Computed values

Mo4Y2O15 (100) surface (P21/c) by the study of adsorption in HSE06 (starting from r²SCAN's structures) → adsorption energy of H by HSE06 -0.13 eV
LiGeSbTe3 (Cm) by r²SCAN+rVV10 → volume 28 Å³ per atom
Mg32TaNb15O72 (P3) by DFT-r2SCAN → density 4.51 g/cm³, energy above competing phases 0 meV/atom, cohesive energy 6.04 eV/atom
MoW7 (R-3m), beryllium interstitial by DFT-r2SCAN → binding energy of one added Be atom -4.22 eV, volume that one added Be atom takes up 10.9 Å³, change of the cell's net moment with one Be atom added 0.00 μB